Calculated properties

HSE06 run on Na2Mg2Si2O7 (space group P-31m) finished: volume = 10.7 Å³ per atom
HSE06 run on Nb3Ru (space group P4/mmm) finished: volume = 16.6 Å³ per atom